As measured, bulk CdO (cubic, Fm-3m) has a smallest direct gap of 2.27 eV. PBE+D3(BJ) gives wurtzite cadmium oxide(10-10) (P6_3mc, No. 186) (6.3 Å slab) a calculated direct band gap of 0.738 eV.
GGA-PBEsol predicts that InGaAsSb(11-20) (P3m1, No. 156) (4.3 Å slab) has a calculated direct band gap of 1.488 eV.
rSCAN gives ordered AlP0.5Sb0.5 (R3m, No. 160) a calculated direct band gap of 0.787 eV.
LDA gives a freestanding sheet of SnSSe (C2/m, No. 12) (3 monolayers) a calculated direct band gap of 0.878 eV.
HSE06@PBE predicts that the (100) surface of LaSH (P4/nmm) (16.3 Å film) has a calculated direct band gap of 1.423 eV.
WC predicts that ordered Mg0.6Zn0.4O(001) (Immm, No. 71) (22.5 Å slab) has a calculated direct band gap of 1.433 eV.
PBE0 gives ordered SnS1.5Se0.5 (C2/m, No. 12) a calculated direct band gap of 2.541 eV.
HSE06@PBE gives CsAlBr4 (Pnma) a calculated direct band gap of 5.414 eV.
PBE0@PBE gives ordered Sn0.75Ge0.25S2 (P2/m, No. 10) a calculated direct band gap of 2.571 eV.
HSEsol predicts that ordered Si0.5Ge0.5(100) (Pmma, No. 51) (9.8 Å slab, dangling bonds saturated with H) has a calculated direct band gap of 1.681 eV.
GGA-PBEsol predicts that the (110) surface of PbSnTe2 (P4/mmm) (6.4 Å film) has a calculated direct band gap of 0.747 eV.
HSE06@PBE gives Tl3AsSe2S(010) (Cm, No. 8) (9.6 Å slab) a calculated direct band gap of 2.006 eV.
LDA gives HfS2 (hafnium disulfide) (P6_3mc, No. 186) a calculated direct band gap of 1.736 eV.
HSE06+D3(BJ) gives AgBiAsI(11-20) (R3m, No. 160) (8.3 Å slab) (remark: doubtful: the cells may differ in a second way, such as a distortion that only some of them made, so their differences needn't come from the stated change) a calculated direct band gap of 1.067 eV.
GGA-PBEsol predicts that CrCS(100) (Pmn2_1, No. 31) (4.3 Å slab) (remark: doubtful: the cell's symmetry or starting geometry may have kept it from a lower structure) has a calculated direct band gap of 0.472 eV.
HSE06 predicts that ordered AlAs0.8Sb0.2(100) (I-4m2, No. 119) (8.2 Å slab) has a calculated direct band gap of 1.890 eV.